Relaxed structures from a DFT study of these cases:
- a Si dangling bond (backed by three N) with P in place of the Si near the interface of Si3N4 on the polar faces of GaN
- a Si dangling bond (backed by three N) near the interface of Si3N4 on the polar faces of GaN

They can include metastable forms and reference structures, such as a clean host or a free molecule. Learned potentials proposed many of the starting structures, and made any amorphous part.

A periodic cell (Ga75H20N146PSi49, charge +1, net moment 1 μB), relaxed in HSE06:
291
Lattice="11.4786 0 0 -0.4415 11.4701 0 -0.2932 -0.2245 23.9293" pbc="T T T"
H 7.248 10.298 0.023
N 10.164 1.231 0.442
N 0.035 6.632 0.538
N 9.183 4.407 0.684
N 6.997 1.963 0.804
N 3.841 2.713 0.836
N 0.765 3.566 0.833
N 6.134 4.98 0.765
N 2.169 8.858 0.842
N 10.542 9.637 0.793
N 4.308 11.087 0.774
N 1.689 0.432 0.85
N 3.058 5.777 0.875
N 8.308 7.357 0.933
N 5.268 8.078 0.903
N 7.421 10.4 1.009
Ga 8.738 2.498 1.265
Ga 9.234 10.971 1.328
Ga 0.409 1.679 1.367
Ga 5.695 3.169 1.416
Ga 10.954 4.872 1.422
Ga 4.751 6.263 1.427
Ga 1.788 7.031 1.377
Ga 10.137 7.843 1.362
Ga 0.846 10.185 1.405
Ga 6.534 0.271 1.456
Ga 3.376 0.9 1.459
Ga 2.587 4.086 1.471
Ga 7.846 5.563 1.467
Ga 3.92 9.337 1.501
Ga 7 8.614 1.572
N 0.356 1.742 3.339
N 8.799 2.505 3.272
N 10.968 4.833 3.338
N 10.108 7.847 3.317
N 9.221 10.939 3.301
N 6.535 0.196 3.403
N 3.477 0.948 3.405
N 5.656 3.26 3.37
N 2.571 4.001 3.409
N 7.877 5.549 3.382
N 4.816 6.316 3.391
N 1.693 7.09 3.356
N 3.912 9.365 3.416
N 0.816 10.124 3.371
N 7.005 8.613 3.471
Ga 1.684 0.453 3.994
Ga 10.094 1.237 3.998
Ga 7.013 1.995 3.965
Ga 3.903 2.734 4.032
Ga 0.804 3.51 4.003
Ga 9.213 4.268 3.988
Ga 6.103 5.029 4.027
Ga 3.025 5.806 3.989
Ga -0.051 6.601 4.023
Ga 8.353 7.335 4.025
Ga 2.124 8.862 4.029
Ga 10.532 9.648 3.985
Ga 7.457 10.428 4.015
Ga 5.23 8.083 4.066
Ga 4.346 11.157 4.062
N 7.008 1.987 5.933
N 9.216 4.275 5.936
N 10.529 9.647 5.942
N 1.688 0.458 5.964
N 10.094 1.224 5.959
N 3.903 2.743 5.98
N 0.809 3.511 5.956
N 6.116 5.032 5.966
N 3.022 5.805 5.951
N -0.066 6.582 5.966
N 8.344 7.344 5.963
N 5.227 8.095 5.997
N 2.131 8.875 5.975
N 7.455 10.414 5.964
N 4.344 11.159 6.003
Ga 6.56 0.208 6.602
Ga 3.447 0.965 6.625
Ga 0.381 1.732 6.626
Ga 8.764 2.493 6.588
Ga 5.674 3.243 6.594
Ga 2.577 4.024 6.602
Ga 10.98 4.789 6.595
Ga 7.885 5.553 6.568
Ga 4.784 6.299 6.604
Ga 1.712 7.085 6.598
Ga 10.103 7.877 6.606
Ga 7.004 8.624 6.581
Ga 3.895 9.37 6.617
Ga 0.81 10.152 6.624
Ga 9.216 10.911 6.614
N 8.759 2.497 8.541
N 5.667 3.236 8.545
N 10.991 4.791 8.547
N 7.88 5.565 8.505
N 1.716 7.088 8.54
N 6.996 8.626 8.525
N 6.548 0.194 8.564
N 3.446 0.966 8.58
N 0.39 1.728 8.599
N 2.577 4.019 8.56
N 4.787 6.289 8.55
N 10.108 7.904 8.556
N 3.892 9.356 8.557
N 0.817 10.149 8.596
N 9.215 10.909 8.575
Ga 9.205 4.3 9.129
Ga -0.055 6.601 9.142
Ga 8.334 7.354 9.124
Ga 5.234 8.081 9.143
Ga 10.087 1.229 9.194
Ga 6.993 1.978 9.187
Ga 3.897 2.751 9.214
Ga 0.834 3.515 9.24
Ga 6.127 5.017 9.155
Ga 3.012 5.801 9.2
Ga 2.133 8.858 9.223
Ga 7.443 10.396 9.188
Ga 4.319 11.141 9.176
Ga 1.708 0.443 9.283
Ga 10.546 9.679 9.283
N 8.342 7.377 11.042
N 10.065 1.243 11.136
N 9.197 4.338 11.056
N 6.14 4.983 11.107
N 3.003 5.804 11.149
N -0.062 6.635 11.065
N 5.246 8.045 11.083
N 4.279 11.09 11.115
N 6.993 1.959 11.157
N 3.895 2.757 11.172
N 0.828 3.53 11.238
N 2.143 8.831 11.185
N 7.43 10.392 11.161
N 1.721 0.429 11.272
N 10.554 9.741 11.321
Ga 10.959 4.867 11.648
Ga 6.477 0.154 11.711
Ga 8.773 2.561 11.695
Ga 7.869 5.62 11.709
Ga 4.797 6.248 11.702
Ga 10.088 7.897 11.733
Ga 6.997 8.586 11.706
Ga 3.929 9.278 11.745
Ga 0.353 1.715 11.847
Ga 5.667 3.217 11.768
Ga 1.672 7.051 11.819
Ga 3.497 0.964 11.855
Ga 2.604 4.053 11.917
Ga 9.129 11 11.853
Ga 0.926 10.106 12.003
H 0.208 1.529 13.393
N 6.101 -0.007 13.546
H 3.797 1.129 13.451
N 8.944 2.945 13.551
N 10.791 5.196 13.589
N 8.079 5.765 13.629
N 5.014 6.086 13.601
N 9.986 7.812 13.637
N 6.977 8.271 13.603
N 4.051 8.666 13.748
N 2.948 4.271 13.8
N 1.389 7.126 13.751
N 9.019 0 13.943
N 5.573 3.124 13.868
H -0.016 4.535 14.002
N 1.562 9.81 13.968
H 6.542 3.371 14.092
Si 9.15 4.565 14.069
Si 8.392 7.401 14.143
H 4.262 9.602 14.124
Si 5.487 7.594 14.189
Si -0.231 6.831 14.262
Si 4.554 4.634 14.352
H 0.454 2.658 14.459
Si 2.376 8.335 14.482
H 9.313 10.972 14.487
Si 5.583 1.325 14.56
Si 6.952 11.18 14.617
Si 8.827 1.711 14.711
N 0.557 3.394 15.161
N 7.244 1.37 15.28
Si 2.179 3.906 15.267
Si 0.891 10.592 15.259
N 1.515 0.799 15.512
N 9.201 4.324 15.741
N 10.667 10.642 15.687
N 3.362 2.735 15.85
N 4.649 0.457 15.901
N 10.093 1.84 15.915
N 5.687 7.633 15.905
N 8.457 7.835 15.863
N 6.583 10.17 15.923
N -0.408 6.779 16.028
N 4.707 4.82 16.087
Si 10.612 3.462 16.156
N 2.797 8.04 16.18
Si -0.105 0.805 16.277
Si 3.017 1.172 16.277
H 9.04 5.125 16.331
N 1.956 5.253 16.406
Si 7.025 8.583 16.417
Si 9.799 7.599 16.89
Si 4.373 7.925 16.897
N 1.281 10.029 16.907
Si 5.267 10.864 16.907
H 6.402 2.026 17.04
Si 4.535 3.329 16.976
Si 0.507 5.76 17.145
Si 3.458 5.384 17.199
Si -0.369 10.202 17.305
N 4.249 9.573 17.528
N 11.067 4.23 17.598
Si 2.513 9.166 17.594
N 5.694 2.344 17.708
N 2.588 1.351 17.925
N 10.296 8.909 17.944
N -0.159 0.32 18.006
N 9.382 6.445 18.132
N 4.078 6.689 18.1
N 7.088 8.757 18.137
N 6.849 0.115 18.166
N 3.509 3.998 18.205
H 2.048 0.61 18.341
H 8.78 2.162 18.576
N 0.604 6.749 18.586
P 8.002 6.009 18.844
Si 2.678 2.724 18.932
Si 7.37 10.361 18.866
Si 10.134 3.879 19.034
Si 5.911 1.276 19.139
N 9.635 2.231 19.123
N 8.361 4.503 19.342
N 2.117 8.843 19.333
Si 10.359 0.695 19.423
Si 10.61 6.522 19.423
N 8.974 10.676 19.5
Si 10.106 9.308 19.641
Si 6.489 8.133 19.679
Si 4.279 6.27 19.814
Si 1.62 7.266 19.934
N 4.989 -0.064 19.95
N 1.297 3.031 19.956
N 3.813 2.288 20.121
N 10.938 4.973 20.083
N 5.429 4.904 20.175
N 7.522 6.841 20.188
N 6.407 2.497 20.341
N 2.57 5.855 20.266
N 9.883 7.779 20.322
N 4.911 7.906 20.273
N 6.646 9.741 20.303
Si 7.074 4.072 20.449
N 2.141 0.316 20.499
Si 1.149 4.652 20.624
N -0.025 9.884 20.591
Si 1.724 10.062 20.572
Si 3.776 0.725 20.799
Si 4.889 3.358 20.757
Si 4.783 9.744 20.797
Si 1.133 1.598 21.049
N 10.987 0.94 21.128
H -0.378 10.704 21.098
N 0.687 7.346 21.525
Si 8.729 7.363 21.508
H 0.162 8.219 21.492
N 3.146 9.887 21.658
Si 7.251 10.088 21.909
N 8.374 0.262 22.158
N 7.367 4.325 22.166
N 0.78 4.823 22.322
N 8.161 8.71 22.309
N 4.52 3.628 22.411
N 9.557 6.016 22.357
N 5.531 10.146 22.389
H 7.583 0.786 22.548
N 4.077 0.934 22.471
Si 9.809 1.25 22.517
N 1.678 2.3 22.529
N 10.122 3.029 22.52
H 5.477 6.113 22.561
Si -0.151 6.227 22.66
Si 8.972 4.383 22.849
Si 3.429 2.398 23.049
Si 0.382 3.345 23.046
Si 5.779 4.721 22.953
Si 4.056 10.827 22.96
H 10.201 9.405 23.704
H 5.015 7.904 23.815
H 1.933 8.639 23.752
H 7.952 7.288 23.856

A periodic cell (Ga75H20N146PSi49), relaxed in HSE06:
291
Lattice="11.4786 0 0 -0.4415 11.4701 0 -0.2932 -0.2245 23.9293" pbc="T T T"
H 7.247 10.303 0.024
N 10.166 1.231 0.446
N 0.037 6.629 0.543
N 9.186 4.405 0.682
N 6.999 1.964 0.815
N 3.844 2.713 0.837
N 0.767 3.565 0.834
N 6.137 4.981 0.761
N 2.171 8.857 0.84
N 10.543 9.636 0.792
N 4.31 11.086 0.773
N 1.69 0.431 0.86
N 3.061 5.776 0.885
N 8.311 7.358 0.929
N 5.27 8.078 0.901
N 7.422 10.402 1.011
Ga 8.744 2.5 1.254
Ga 9.235 10.972 1.32
Ga 0.408 1.681 1.362
Ga 5.696 3.173 1.408
Ga 10.956 4.873 1.414
Ga 4.758 6.261 1.418
Ga 1.786 7.029 1.372
Ga 10.139 7.839 1.353
Ga 0.845 10.182 1.397
Ga 6.534 0.27 1.45
Ga 3.381 0.9 1.452
Ga 2.587 4.082 1.466
Ga 7.85 5.562 1.456
Ga 3.922 9.337 1.495
Ga 7.004 8.614 1.564
N 0.357 1.742 3.339
N 8.801 2.505 3.272
N 10.97 4.832 3.336
N 10.109 7.846 3.315
N 9.222 10.938 3.301
N 6.535 0.194 3.403
N 3.479 0.947 3.404
N 5.656 3.261 3.369
N 2.572 4 3.409
N 7.878 5.549 3.378
N 4.819 6.316 3.389
N 1.694 7.089 3.356
N 3.912 9.364 3.414
N 0.817 10.122 3.369
N 7.006 8.612 3.467
Ga 1.685 0.451 3.986
Ga 10.094 1.237 3.994
Ga 7.015 1.996 3.957
Ga 3.904 2.733 4.028
Ga 0.805 3.509 3.999
Ga 9.214 4.268 3.982
Ga 6.106 5.029 4.022
Ga 3.027 5.805 3.982
Ga -0.05 6.6 4.019
Ga 8.354 7.334 4.019
Ga 2.125 8.861 4.025
Ga 10.532 9.646 3.98
Ga 7.458 10.427 4.01
Ga 5.232 8.083 4.06
Ga 4.346 11.157 4.058
N 7.008 1.986 5.93
N 9.216 4.274 5.934
N 3.022 5.804 5.948
N 10.529 9.646 5.94
N 1.689 0.457 5.961
N 10.093 1.222 5.958
N 3.903 2.742 5.979
N 0.809 3.51 5.955
N 6.116 5.032 5.963
N -0.066 6.582 5.965
N 8.344 7.343 5.96
N 5.228 8.095 5.994
N 2.131 8.874 5.973
N 7.455 10.413 5.962
N 4.344 11.158 6.002
Ga 6.561 0.208 6.6
Ga 3.447 0.964 6.622
Ga 0.381 1.731 6.623
Ga 8.763 2.492 6.586
Ga 5.674 3.242 6.592
Ga 2.578 4.023 6.6
Ga 10.98 4.788 6.593
Ga 7.885 5.552 6.566
Ga 4.784 6.298 6.601
Ga 1.713 7.084 6.596
Ga 10.104 7.876 6.604
Ga 7.005 8.624 6.579
Ga 3.895 9.37 6.615
Ga 0.809 10.15 6.621
Ga 9.216 10.91 6.613
N 8.758 2.496 8.539
N 5.666 3.236 8.543
N 10.991 4.79 8.545
N 7.879 5.564 8.503
N 4.787 6.287 8.548
N 1.715 7.087 8.538
N 6.996 8.626 8.524
N 6.547 0.193 8.562
N 3.445 0.965 8.578
N 0.388 1.728 8.596
N 2.577 4.018 8.559
N 10.108 7.903 8.554
N 3.891 9.355 8.555
N 0.815 10.147 8.593
N 9.213 10.907 8.574
Ga 9.204 4.3 9.129
Ga -0.055 6.6 9.143
Ga 8.333 7.353 9.124
Ga 5.233 8.081 9.143
Ga 10.086 1.227 9.194
Ga 6.992 1.978 9.188
Ga 3.896 2.75 9.216
Ga 0.833 3.514 9.241
Ga 6.126 5.016 9.158
Ga 3.012 5.799 9.202
Ga 2.132 8.858 9.224
Ga 7.442 10.396 9.191
Ga 4.318 11.14 9.178
Ga 1.706 0.441 9.282
Ga 10.545 9.677 9.287
N 8.342 7.375 11.039
N 10.062 1.241 11.134
N 9.197 4.338 11.054
N 6.139 4.981 11.109
N 3.001 5.803 11.148
N -0.063 6.633 11.063
N 5.244 8.044 11.08
N 4.278 11.089 11.115
N 6.99 1.96 11.156
N 3.893 2.756 11.171
N 0.826 3.529 11.237
N 2.142 8.831 11.183
N 7.427 10.392 11.162
N 1.715 0.425 11.262
N 10.551 9.739 11.321
Ga 6.474 0.156 11.718
Ga 8.772 2.561 11.696
Ga 10.958 4.866 11.655
Ga 7.869 5.62 11.715
Ga 4.795 6.248 11.707
Ga 10.087 7.894 11.738
Ga 6.996 8.583 11.709
Ga 0.351 1.712 11.846
Ga 5.664 3.215 11.775
Ga 1.67 7.05 11.824
Ga 3.928 9.278 11.75
Ga 3.487 0.961 11.861
Ga 2.602 4.052 11.924
Ga 9.125 11 11.865
Ga 0.926 10.104 12.01
H 3.739 1.111 13.445
H 0.212 1.523 13.39
N 8.945 2.945 13.547
N 6.106 0.01 13.552
N 10.793 5.194 13.591
N 8.08 5.765 13.63
N 5.011 6.09 13.602
N 9.986 7.808 13.636
N 6.977 8.268 13.598
N 1.387 7.129 13.749
N 4.05 8.671 13.743
N 2.942 4.275 13.802
N 9.024 -0.003 13.94
N 5.571 3.125 13.873
H -0.019 4.531 14.012
N 1.559 9.812 13.965
H 6.54 3.381 14.093
Si 9.15 4.565 14.075
H 4.258 9.603 14.129
Si 8.392 7.403 14.154
Si 5.488 7.598 14.196
Si -0.231 6.83 14.274
Si 4.546 4.64 14.359
H 0.452 2.656 14.471
Si 2.375 8.336 14.485
H 9.32 10.974 14.49
Si 5.606 1.334 14.586
Si 6.958 11.178 14.624
Si 8.838 1.715 14.714
N 0.553 3.398 15.166
N 7.26 1.373 15.288
Si 2.175 3.91 15.277
Si 0.894 10.595 15.261
N 1.524 0.801 15.514
N 9.196 4.316 15.741
N 10.671 10.65 15.682
N 3.366 2.74 15.85
N 4.66 0.464 15.905
N 10.101 1.839 15.91
N 5.685 7.644 15.905
N 8.46 7.84 15.863
N 6.586 10.169 15.925
N -0.408 6.777 16.028
N 4.694 4.831 16.087
Si 10.609 3.463 16.174
N 2.799 8.043 16.174
Si -0.097 0.807 16.283
Si 3.025 1.178 16.282
H 9 5.095 16.351
N 1.944 5.252 16.411
Si 7.031 8.578 16.438
Si 9.789 7.576 16.911
Si 4.373 7.926 16.902
N 1.28 10.025 16.903
Si 5.275 10.864 16.92
Si 4.536 3.341 16.981
H 6.412 2.046 17.057
Si 3.443 5.391 17.206
Si 0.489 5.751 17.162
Si -0.374 10.2 17.303
N 4.244 9.577 17.524
N 11.056 4.223 17.614
Si 2.509 9.164 17.598
N 5.69 2.353 17.712
N 2.594 1.353 17.928
N 10.292 8.912 17.941
N -0.154 0.323 18.004
N 9.379 6.433 18.135
N 4.055 6.698 18.1
N 7.089 8.782 18.145
N 6.85 0.123 18.174
N 3.506 4.002 18.206
H 2.049 0.614 18.34
H 8.743 2.157 18.639
N 0.592 6.745 18.595
P 7.854 6.014 18.691
Si 2.69 2.724 18.941
Si 7.37 10.365 18.879
Si 10.054 3.912 19.047
N 9.629 2.232 19.13
Si 5.91 1.287 19.151
N 8.351 4.501 19.314
N 2.115 8.841 19.332
Si 10.357 0.702 19.421
Si 10.566 6.51 19.403
N 8.98 10.681 19.503
Si 10.111 9.304 19.642
Si 6.524 8.099 19.691
Si 4.282 6.274 19.815
Si 1.605 7.263 19.935
N 5 -0.069 19.957
N 1.321 3.03 19.97
N 3.841 2.281 20.113
N 10.936 4.971 20.086
N 5.424 4.907 20.183
N 7.549 6.831 20.213
N 6.421 2.503 20.349
N 2.567 5.859 20.266
N 9.907 7.783 20.329
N 4.92 7.909 20.264
N 6.654 9.732 20.313
Si 7.101 4.092 20.421
N 2.151 0.317 20.503
Si 1.138 4.655 20.613
N -0.017 9.894 20.584
Si 1.729 10.06 20.572
Si 3.788 0.721 20.799
Si 4.911 3.358 20.759
Si 4.804 9.729 20.794
Si 1.142 1.6 21.049
N 10.996 0.943 21.13
H -0.371 10.714 21.09
Si 8.71 7.355 21.472
H 0.157 8.217 21.503
N 0.703 7.358 21.55
N 3.155 9.883 21.658
Si 7.27 10.073 21.912
N 8.383 0.261 22.157
N 7.37 4.322 22.164
N 0.785 4.824 22.323
N 8.191 8.713 22.323
N 4.527 3.623 22.415
N 9.562 6.018 22.364
N 5.542 10.137 22.398
H 7.581 0.797 22.504
N 4.083 0.931 22.475
Si 9.813 1.252 22.506
N 1.682 2.295 22.537
N 10.126 3.028 22.526
H 5.478 6.116 22.567
Si -0.155 6.229 22.649
Si 8.975 4.392 22.836
Si 5.79 4.721 22.939
Si 3.435 2.398 23.045
Si 0.385 3.346 23.041
Si 4.064 10.82 22.951
H 1.931 8.633 23.749
H 10.185 9.396 23.702
H 5.018 7.906 23.813
H 7.966 7.297 23.85

A periodic cell (Ga75H20N146PSi49, charge -1, net moment 1 μB), relaxed in HSE06:
291
Lattice="11.4786 0 0 -0.4415 11.4701 0 -0.2932 -0.2245 23.9293" pbc="T T T"
H 7.287 10.248 0.023
N 10.159 1.226 0.423
N 0.055 6.632 0.567
N 9.188 4.413 0.694
N 3.855 2.724 0.801
N 0.77 3.568 0.825
N 6.136 4.993 0.805
N 2.178 8.856 0.839
N 10.549 9.633 0.803
N 4.31 11.086 0.763
N 1.692 0.431 0.86
N 6.996 1.979 0.863
N 3.07 5.778 0.892
N 5.274 8.083 0.913
N 8.311 7.354 0.958
N 7.423 10.4 1.011
Ga 8.747 2.494 1.233
Ga 0.404 1.679 1.334
Ga 9.236 10.968 1.311
Ga 6.532 0.268 1.42
Ga 3.389 0.912 1.417
Ga 5.687 3.179 1.41
Ga 2.595 4.074 1.444
Ga 10.964 4.874 1.413
Ga 4.762 6.269 1.433
Ga 1.797 7.032 1.378
Ga 10.149 7.839 1.36
Ga 0.849 10.181 1.384
Ga 7.852 5.555 1.481
Ga 3.925 9.348 1.492
Ga 7.005 8.619 1.574
N 0.357 1.739 3.324
N 8.808 2.504 3.269
N 10.974 4.83 3.338
N 10.11 7.842 3.323
N 9.223 10.936 3.299
N 6.536 0.188 3.392
N 3.482 0.949 3.385
N 5.652 3.263 3.379
N 2.575 3.996 3.397
N 7.881 5.546 3.399
N 4.819 6.318 3.402
N 1.699 7.088 3.363
N 3.913 9.364 3.415
N 0.82 10.118 3.363
N 7.007 8.609 3.477
Ga 7.017 1.991 3.932
Ga 1.69 0.451 3.964
Ga 10.097 1.235 3.984
Ga 3.902 2.729 4.021
Ga 0.808 3.504 3.985
Ga 9.219 4.26 3.982
Ga 6.104 5.026 4.025
Ga 3.028 5.798 3.977
Ga -0.046 6.597 4.017
Ga 8.357 7.332 4.024
Ga 2.127 8.861 4.022
Ga 10.535 9.646 3.972
Ga 7.458 10.429 4.003
Ga 4.348 11.16 4.045
Ga 5.231 8.085 4.063
N 1.691 0.451 5.948
N 7.009 1.979 5.919
N 0.812 3.503 5.945
N 9.218 4.267 5.935
N 3.022 5.796 5.946
N 10.53 9.641 5.934
N 10.095 1.215 5.952
N 3.901 2.734 5.974
N 6.115 5.026 5.967
N -0.064 6.575 5.964
N 8.345 7.338 5.965
N 5.227 8.091 5.997
N 2.132 8.869 5.971
N 7.455 10.408 5.957
N 4.343 11.154 5.993
Ga 6.56 0.203 6.59
Ga 3.446 0.958 6.615
Ga 0.383 1.723 6.611
Ga 8.762 2.482 6.576
Ga 5.674 3.233 6.582
Ga 2.578 4.015 6.594
Ga 10.983 4.779 6.585
Ga 7.885 5.545 6.561
Ga 4.783 6.292 6.598
Ga 1.715 7.078 6.591
Ga 10.106 7.872 6.599
Ga 7.004 8.62 6.576
Ga 3.895 9.368 6.61
Ga 0.81 10.146 6.612
Ga 9.216 10.903 6.604
N 8.756 2.483 8.531
N 5.663 3.225 8.535
N 10.994 4.779 8.536
N 7.877 5.554 8.497
N 4.785 6.277 8.545
N 1.718 7.078 8.533
N 10.108 7.894 8.548
N 6.993 8.618 8.52
N 3.889 9.348 8.549
N 6.545 0.182 8.553
N 3.445 0.955 8.573
N 0.389 1.717 8.584
N 2.577 4.008 8.553
N 0.813 10.137 8.585
N 9.212 10.894 8.565
Ga 9.205 4.289 9.115
Ga -0.055 6.59 9.132
Ga 8.332 7.344 9.113
Ga 5.23 8.071 9.138
Ga 10.088 1.212 9.182
Ga 6.987 1.966 9.178
Ga 3.895 2.739 9.215
Ga 0.834 3.501 9.233
Ga 6.124 5.003 9.151
Ga 3.011 5.788 9.199
Ga 2.131 8.851 9.22
Ga 7.44 10.388 9.188
Ga 4.319 11.131 9.177
Ga 1.704 0.43 9.276
Ga 10.544 9.669 9.284
N 9.198 4.325 11.036
N -0.063 6.62 11.049
N 8.34 7.363 11.025
N 10.065 1.219 11.118
N 6.982 1.944 11.142
N 6.135 4.965 11.101
N 2.999 5.786 11.144
N 5.238 8.029 11.072
N 4.277 11.077 11.112
N 3.89 2.744 11.171
N 0.828 3.512 11.225
N 2.14 8.822 11.177
N 7.424 10.379 11.157
N 1.71 0.41 11.251
N 10.549 9.726 11.315
Ga 10.962 4.85 11.637
Ga 6.471 0.143 11.724
Ga 8.769 2.539 11.662
Ga 7.867 5.606 11.698
Ga 4.793 6.233 11.706
Ga 10.086 7.879 11.726
Ga 6.991 8.567 11.698
Ga 0.349 1.696 11.84
Ga 5.661 3.199 11.778
Ga 1.67 7.04 11.813
Ga 3.927 9.265 11.751
Ga 3.481 0.946 11.861
Ga 2.597 4.038 11.933
Ga 9.122 10.985 11.872
Ga 0.923 10.092 12.014
H 3.7 1.081 13.438
H 0.224 1.513 13.385
N 8.95 2.913 13.497
N 6.111 -0.002 13.559
N 10.805 5.171 13.568
N 8.085 5.743 13.607
N 5.003 6.07 13.598
N 9.985 7.785 13.618
N 6.97 8.237 13.577
N 1.387 7.122 13.728
N 4.048 8.658 13.738
N 2.924 4.262 13.815
N 9.032 -0.025 13.931
N 5.565 3.108 13.873
H -0.014 4.509 14.003
Si 9.161 4.535 14.024
N 1.551 9.809 13.966
H 6.532 3.372 14.092
Si 8.389 7.385 14.139
H 4.259 9.587 14.129
Si 5.485 7.579 14.193
Si -0.226 6.811 14.258
Si 4.532 4.624 14.366
H 0.441 2.65 14.497
Si 2.366 8.328 14.48
H 9.331 10.964 14.489
Si 5.622 1.319 14.608
Si 6.969 11.157 14.631
Si 8.847 1.712 14.7
N 0.54 3.395 15.188
N 7.276 1.357 15.283
Si 2.165 3.897 15.303
Si 0.907 10.602 15.273
N 1.541 0.808 15.531
N 9.202 4.266 15.668
N 10.685 10.657 15.689
N 8.46 7.845 15.835
N 4.661 0.45 15.902
N 10.107 1.822 15.888
N 3.373 2.744 15.868
N 5.684 7.62 15.902
N 6.586 10.131 15.917
N -0.394 6.776 16.002
N 4.689 4.828 16.085
Si 10.585 3.448 16.188
N 2.779 8.03 16.159
Si -0.087 0.817 16.283
Si 3.038 1.185 16.316
H 8.702 4.871 16.313
N 1.914 5.228 16.45
Si 7.03 8.547 16.46
Si 9.811 7.603 16.868
Si 4.358 7.909 16.886
N 1.289 10.041 16.914
Si 5.27 10.832 16.913
Si 4.56 3.335 17.002
H 6.462 2.068 17.092
Si 3.431 5.38 17.209
Si 0.442 5.739 17.184
Si -0.365 10.228 17.32
N 4.235 9.551 17.495
N 10.985 4.209 17.639
Si 2.505 9.154 17.601
N 5.696 2.323 17.718
N 10.297 8.926 17.926
N -0.16 0.366 18.007
N 2.629 1.385 17.963
N 6.836 0.035 18.147
P 7.876 5.654 18.073
N 9.338 6.466 18.054
N 4.028 6.699 18.084
N 3.549 4.02 18.224
N 7.113 8.697 18.182
H 2.107 0.642 18.4
N 0.496 6.747 18.611
Si 7.37 10.308 18.878
Si 2.759 2.754 19.001
Si 9.984 3.907 19.091
Si 5.957 1.195 19.155
N 9.536 2.249 19.185
N 8.313 4.621 19.349
N 2.091 8.838 19.322
Si 10.323 0.729 19.418
Si 10.438 6.498 19.402
H 8.563 2.256 19.532
N 8.977 10.689 19.471
Si 10.097 9.318 19.631
Si 4.229 6.286 19.802
Si 6.547 8.043 19.769
N 4.936 -0.162 19.908
Si 1.536 7.277 19.923
N 1.338 3.052 19.967
N 10.883 4.98 20.106
N 3.913 2.348 20.17
N 5.445 4.983 20.206
N 2.512 5.88 20.238
N 4.885 7.912 20.224
N 9.799 7.803 20.306
N 6.677 9.705 20.336
N 6.541 2.205 20.38
N 2.174 0.337 20.5
Si 1.111 4.671 20.597
Si 7.154 5.194 20.562
N -0.019 9.902 20.563
Si 1.739 10.073 20.572
Si 5.252 3.248 20.731
N 7.38 6.889 20.726
Si 3.825 0.758 20.766
Si 4.78 9.7 20.782
Si 1.154 1.613 21.044
N 11.005 0.959 21.135
H -0.383 10.713 21.082
N 0.664 7.388 21.549
H 0.131 8.257 21.514
Si 8.73 7.507 21.617
H 7.607 1.029 21.709
N 3.13 9.829 21.685
Si 7.281 10.179 21.918
N 8.347 0.385 22.053
N 7.365 4.521 22.195
N 0.782 4.849 22.318
N 4.695 3.544 22.4
N 9.581 6.099 22.427
N 8.351 8.951 22.411
N 5.536 10.129 22.384
N 4.077 0.904 22.459
Si 9.79 1.294 22.478
N 1.703 2.321 22.527
N 10.117 3.069 22.529
H 5.342 6.116 22.646
Si -0.142 6.256 22.661
Si 8.978 4.454 22.853
Si 4.051 10.8 22.929
Si 3.496 2.409 22.989
Si 0.396 3.363 23.027
Si 5.772 4.741 22.984
H 1.947 8.634 23.748
H 10.135 9.394 23.715
H 5.02 7.908 23.824
H 7.956 7.245 23.878
